{"compound": "gaseous P(NH2)(OtBu)2⁻", "system": "doublet, in loosely held pieces, anion of: aminobis(tert-butoxy)phosphine", "method": "ωB97X-D3(BJ)", "remark": "the ion is at best metastable", "ZPE [eV]": 7.485}
{"compound": "gaseous YCl3(thf)⁺", "system": "doublet, cation of: trichloro(tetrahydrofuran)yttrium", "method": "ωB97X-D3(BJ)", "ZPE [eV]": 3.340}
{"compound": "gaseous Zr(OMe)3(OSiMe3)⁻", "system": "doublet, anion of: trimethoxo(trimethylsiloxo)zirconium", "method": "ωB97X-D3(BJ)", "remark": "the ion is at best metastable", "ZPE [eV]": 6.466}
{"compound": "gaseous SeMePh⁺", "system": "doublet, cation of: methyl(phenyl)selenium", "method": "ωB97X-D3(BJ)", "ZPE [eV]": 3.523}
{"compound": "gaseous LaH(OiPr)2", "system": "name: hydridodiisopropoxolanthanum", "method": "ωB97X-D3(BJ)", "ZPE [eV]": 5.442}
{"compound": "gaseous CoCp(CO)(N2)⁻", "system": "doublet, in loosely held pieces, anion of: carbonyl(cyclopentadienyl)(dinitrogen)cobalt", "method": "ωB97X-D3(BJ)", "ZPE [eV]": 2.624}
{"compound": "gaseous BH(tBu)2⁻", "system": "doublet, anion of: bis(tert-butyl)borane", "method": "ωB97X-D3(BJ)", "remark": "more diffuse functions might bind the anion more; the ion is at best metastable", "ZPE [eV]": 6.906}
{"compound": "gaseous Ta(CH2SiMe3)Cl4⁺", "system": "doublet, cation of: tetrachloro(trimethylsilylmethyl)tantalum", "method": "ωB97X-D3(BJ)", "remark": "the ion is at best metastable", "ZPE [eV]": 3.890}
{"compound": "gaseous ScCp2(SiH3)⁺", "system": "doublet, rearranged, cation of: bis(cyclopentadienyl)(silyl)scandium", "method": "ωB97X-D3(BJ)", "ZPE [eV]": 5.307}
{"compound": "gaseous TeCl(NHtBu)⁺", "system": "doublet, cation of: (tert-butylamido)chlorotellurium", "method": "ωB97X-D3(BJ)", "remark": "the ion is at best metastable", "ZPE [eV]": 3.799}
{"compound": "gaseous ScCl3(py)⁻", "system": "doublet, anion of: trichloro(pyridine)scandium", "method": "ωB97X-D3(BJ)", "ZPE [eV]": 2.487}
{"compound": "gaseous SbCl2(NiPr2)⁺", "system": "doublet, cation of: dichloro(diisopropylamido)antimony", "method": "ωB97X-D3(BJ)", "remark": "the ion is at best metastable", "ZPE [eV]": 5.397}
{"compound": "gaseous SnF(hmds)⁺", "system": "doublet, cation of: (bis(trimethylsilyl)amido)fluorotin", "method": "ωB97X-D3(BJ)", "ZPE [eV]": 6.284}
{"compound": "gaseous PdF(hfac)⁺", "system": "doublet, cation of: fluoro(hexafluoroacetylacetonato)palladium", "method": "ωB97X-D3(BJ)", "ZPE [eV]": 1.875}
{"compound": "gaseous W(CO)4(NMe3)⁻", "system": "doublet, anion of: tetracarbonyl(trimethylamine)tungsten", "method": "ωB97X-D3(BJ)", "ZPE [eV]": 4.241}